At the PW91 level, SrSc₂HfGe₂ (I4mm) (remark: doubtful: the average over energy may be far from the value at the Fermi level itself, and can even change the other way) shows a density of states within about 0.4 eV of the Fermi energy of 0.995 states/eV per atom.